{"compound": "LaSbO4", "space_group": "Pbcn", "system": "(010) surface, 12.9 Å thick layer", "method": "r2SCAN", "surface energy γ [J/m²]": 1.0}
{"compound": "Cu", "system": "(111) surface, 16.5 Å thick layer", "measured": "Cu (Fm-3m): mean surface energy = 1.65 J/m² (solid-vapour)", "method": "PET-OMat-S (machine-learned potential)", "surface energy γ [J/m²]": 1.4}